Calculated properties

Crystal, Space group, Functional, Incompressibility [GPa]
Nb2TaPdSi4, "Pm, monoclinic", PET-OMat-S (machine-learned potential), 164
ZrTaW2Mo4, "R-3m, rhombohedral", EAM (force field), 242